First-principles data

Crystal & Symmetry & Theory & Signed spin polarisation of the current (majority +, minority −) [%] & Lowest plasma frequency ωp along any direction [eV] & Maximum plasma frequency over all directions [eV] & ρλ product [10⁻¹⁶ Ω m²] & Resistivity times electron mean free path along the axis where the product is smallest [10⁻¹⁶ Ω m²] & Resistivity–mean free path product along the least favorable axis [10⁻¹⁶ Ω m²] \\
\hline
RuNi3Sc2 & P63/mmc, no. 194 & r²SCAN & 19 & 2.83 & 3.35 & 12.4 & 11.2 & 15.9 \\
Zr2CuAl5 & Pbam & r²SCAN & 0.00 & 4.78 & 4.86 & 17.2 & 15.9 & 18.4 \\
Al4PdBa & Pmma, no. 51 & r²SCAN & 0.00 & 2.92 & 3.69 & 27.1 & 21.0 & 34.0 \\
PtIr2 & P-3m1, no. 164 & r²SCAN & 0.00 & 7.26 & 8.65 & 4.7 & 4.3 & 5.7 \\